DFT results

- rutile SnO2, complex of N substituting for O and Zn substituting for Sn (N_O–Zn_Sn), q = +2, point group C1: PBEsol at r²SCAN's lattice average N–O bond length over 2 bonds to the defect N 1.364 Å
- HfZrO4 [Pc], La on Zr's site next to N on O's site, polar orthorhombic phase, Hf and Zr in alternate (001) planes, charge +2, at a 3-fold site of O, C1 symmetry: RPBE at r²SCAN's lattice average N–O bond length over 2 bonds to the defect N 1.478 Å
- monoclinic HfO2, complex of Ti substituting for Hf and a N interstitial defect (Ti_Hf–N_i), q = +2, point group C1: PBEsol at r²SCAN's lattice average N–O bond length over 2 bonds to the defect N 1.362 Å
- rhombohedral perovskite LaAlO3, complex of N substituting for O and the La vacancy (N_O–V_La), q = +1, point group C1: RPBE at r²SCAN's lattice average N–O bond length over 2 bonds to the defect N 1.397 Å